Simulation summary

Calculations on TiZrTa2Ge2 (I4mm, no. 107) with r²SCAN-L yield a computed energy gap of 0.00 eV.
Calculations on WC-type NbN (P-6m2) with HSEsol yield a DOS near EF (about ±0.2 eV) of 0.035 states/eV per atom.
Calculations on Ga2AlAsSb2 (Imm2, no. 44) with DFT (PBEsol) yield a volume of 26.6 Å3/atom.
Calculations on Mg2HfZn6 (P6/mmm) with r²SCAN+D3(BJ)-ATM yield a DOS near EF (about ±0.2 eV) of 0.400 states/eV per atom.
With GW (G0W0 from r²SCAN), we obtain for ScSeF (P63/mmc, no. 194) (constrained to the YSeF lattice) a computed minimum vertical band gap of 2.481 eV.
With DFT-LDA, we obtain for MgAg2Cu (I4/mmm) (+1.2% biaxial strain in the (110) plane) a computed energy gap of 0.00 eV.
Calculations on In5Ga2As7 (I-4m2) with DFT (PBEsol) yield an elastic stiffness constant C44 of 38.45 GPa, a Hill-averaged Poisson ratio of 0.285, a Vickers hardness HV from an empirical formula of 4.442 GPa, a longitudinal wave speed cL in a polycrystal of 4.206 km s⁻¹, a polycrystalline shear wave velocity of 2.307 km s⁻¹ and an elastic Debye temperature θD of 256.6 K.
Calculations on Ag2SOH2 (Pmn21, no. 31) with DFT (PBEsol) (remark: doubtful) yield a mean clamped-ion dielectric constant of 6.330 and a zero-frequency electronic refractive index (directional average) of 2.516.
Calculations on SrMg2InZn (I4mm, no. 107) with MS-B86bl yield a computed energy gap of 0.00 eV.
Calculations on AgSnGaF6 (P312) (-2% biaxial strain in the (11-20) plane) with TASK yield a computed energy gap of 4.00 eV.
Calculations on SiGe (Imm2) with hybrid DFT (HSE06) yield a computed energy gap of 1.07 eV. In the lab, Si0.5Ge0.5 (alloy, amorphous) shows an optical gap of 1.45 eV (film, hydrogenated a-Si,Ge:H, about 50 at.% Ge, glow discharge, Tauc plot).
Calculations on Sr4ZnCdAs4 (Cm) (on the lattice of Ca4ZnCdAs4) with DFT (PBEsol) yield a frequency of the lowest Γ-point optical mode (negative values denote imaginary frequencies) of 75.48 cm⁻¹.
With DFT (r2SCAN), we obtain for NaLaYAg (P4mm, no. 99) a ρλ along the c-axis of 26.91 10⁻¹⁶ Ω m².
With hybrid DFT (HSE06), we obtain for SrCaNBr (R3m) a computed energy gap of 3.23 eV.
Calculations on In2SnTeO8 (Cmmm, no. 65) (at a pressure of 4 GPa) with r²SCANh yield a volume of 12.0 Å3/atom.
Calculations on Cu2MgGeSSe3 (Cm, no. 8) (at a pressure of 2 GPa) with PET-OMat-S (machine-learned potential) yield a frequency of the lowest Γ-point optical mode (negative values denote imaginary frequencies) of 52.59 cm⁻¹.
With r²SCAN+rVV10, we obtain for InGaS2Se (Cmc21, no. 36) (uniaxial strain ∥ [010]: -1.5%) an elastic strain energy of 0.607 meV/atom and a uniaxial tensile stress (negative in compression) of -0.575 GPa.
With DFT (r2SCAN), we obtain for NiAl4Si (P4/mmm, no. 123) (constrained to the PtAl4Si lattice) an average nearest-neighbor distance ⟨dNN⟩ of 2.524 Å and a mean bond length between the Ni site and its 8 nearest neighbours of 2.501 Å.
Calculations on MgHg2ZnTe3S (Cm, no. 8) with DFT (r2SCAN) yield a hole effective mass (harmonic mean over directions) of 0.186 mₑ, a maximum zone-centre phonon frequency ω_max of the modelled cell of 318.6 cm⁻¹ and an energy of mixing ΔE_mix (reference states: MgHg2ZnS4 and MgHg2ZnTe4, both in space group I-42m) of 17.69 meV/atom.
Calculations on Ni5SiAs (P4/mmm, no. 123) with HSE03 yield a computed energy gap of 0.00 eV.
Calculations on La2TiTe (R-3m, no. 166) with PBEsol+DMFT (remark: not the ground state) yield a largest paramagnetic-state d-shell local moment at long times of 1.803 Bohr magnetons, a max. instantaneous d moment of 2.188 Bohr magnetons and a quasiparticle mass enhancement of 3.042.
Calculations on Sr2RhAuN (P4/mmm) with DFT-LDA yield a DOS near EF (about ±0.2 eV) of 0.397 states/eV per atom.
With DFT-LDA, we obtain for BaAgGe3 (I4mm, no. 107) a volume of 21.7 Å3/atom.
Calculations on Cd6SeSTe4 (C2, no. 5) (constrained to the Hg6SeSTe4 lattice) with hybrid DFT (HSE06) yield a computed minimum vertical band gap of 0.441 eV.
Calculations on InCu2Sn4 (R-3m) (+1% biaxial strain in the (11-20) plane) with PET-OMAD-S (machine-learned potential) yield a frequency of the lowest Γ-point optical mode (negative values denote imaginary frequencies) of 49.19 cm⁻¹.
Calculations on CuIn2PS2 (I-4m2, no. 119) with DFT (PBEsol) yield a volume of 22.3 Å3/atom.
Calculations on ZrTa (P4/nmm, no. 129) with hybrid DFT (HSE06) (remark: without LO-TO splitting) yield an ω_max(Γ) of 180 cm⁻¹.
Calculations on Mg4ZnS2Se3 (Imm2, no. 44) ((001) biaxial strain, ε = -0.75%) with r²SCAN+D4 yield an elastic strain energy of 0.470 meV/atom and an avg. in-plane stress (+ = tension) of -0.425 GPa.
Calculations on MgHgZn2Te4 (P3m1, no. 156) with revTPSS yield an electron effective mass m* of 0.08 mₑ.
Calculations on AgMg2GaSe4 (I-42m, no. 121) with DFT (r2SCAN) (remark: without LO-TO splitting) yield an ω_max(Γ) of 282 cm⁻¹.
With HSE12s, we obtain for Si2GeC (P-4m2, no. 115) a computed energy gap of 0.00 eV.
Calculations on ZrAg2In (P2/m, no. 10) with DFT (PBEsol) yield a DOS near EF (about ±0.2 eV) of 0.465 states/eV per atom, an avg. Fermi velocity vF of 5.312 10⁵ m/s, an unscreened plasma energy averaged over polarisation directions of 4.904 eV and a bulk resistivity × MFP, directional mean of 14.00 10⁻¹⁶ Ω m².